DFT results

CaAgAuGeS2Se2 (space group C2)
functional: PBEsol+D3
remark: doubtful: it includes the strain energy of another functional's geometry
excess enthalpy over a mechanical mixture of C2 CaAu2GeS2Se2 and C2 CaAg2GeS2Se2: 8.661 meV atom⁻¹

Ca2Ag3AuGe2S4Se4 (space group P2)
functional: r2SCAN meta-GGA
remark: doubtful: the cell and its end members may not have kept one structure
excess enthalpy over a mechanical mixture of C2 CaAu2GeS2Se2 and C2 CaAg2GeS2Se2: 6.647 meV atom⁻¹